First-principles data

amorphous SiO₂ surface with 4.1 OH groups per nm², band of the bend of CH bonded to two C and Ru (mixed with the C-C stretch of CH bonded to two C and Ru; the 2nd highest in wavenumber of 3 such; 3 modes per cell) at the reacting site before the step O-H* + O-Ru(EtCp)* → (O)2Ru* + EtCpH (earlier: Ru(EtCp)(dmpd) binds at O-H and loses dmpd as Hdmpd; dmpd = 2,4-dimethylpentadienyl), lateral cell size 1.5 nm² | GGA-PBEsol (remark: not checked against measurements; one small patch, and a learned potential made the glass; rough, from few k-points) | infrared intensity per cell, sum of the two in-plane polarizations 26 km/mol